{"formula": "Ti2VO4", "sg": "Fdd2", "xc": "HSE06", "calculated minimum direct band gap [eV]": 1.58}
{"formula": "C20H14Br2", "sg": "P2_1/c", "xc": "HSE06", "calculated minimum direct band gap [eV]": 3.12, "calculated band gap in the presence of spin-orbit coupling [eV]": 3.11}
{"formula": "Dy2OS2", "sg": "P2_1/c", "xc": "HSE06", "remark": "4f levels left out", "calculated minimum direct band gap [eV]": 3.64}
{"formula": "Zn3MnO4", "sg": "Pmn2_1", "xc": "HSE06", "calculated minimum direct band gap [eV]": 1.62}